Simulation summary

According to AM05, YbP (Fm-3m) has a modulus of elasticity in shear (isotropic) of 43.1 GPa, an isotropic Young's modulus of 108 GPa, a Poisson's ratio of a randomly oriented polycrystal of 0.253, an elastic stiffness coefficient c11 of 189 GPa, an elastic stiffness coefficient c12 of 14.7 GPa and an elastic stiffness coefficient c13 of 14.7 GPa. In the lab, it shows a C11 of 270.3 GPa (NaCl structure, single crystal, Brillouin scattering) and a C12 of 150.4 GPa (NaCl structure, single crystal, Brillouin scattering).
According to PBE+U, spherocobaltite (cobalt carbonate) has a modulus of elasticity in shear (isotropic) of 52.5 GPa, an isotropic Young's modulus of 136 GPa, a Poisson's ratio of a randomly oriented polycrystal of 0.300, an elastic stiffness coefficient c11 of 229 GPa, an elastic stiffness coefficient c12 of 97.8 GPa and an elastic stiffness coefficient c13 of 68.9 GPa.